Calculated properties

- Ga2Se5 (space group C2/m): r²SCAN+rVV10 shear modulus μ 16 GPa, Young's modulus E 39 GPa
- OsO3 (space group Pm-3m): r2SCAN atomic volume 13 Å^3/atom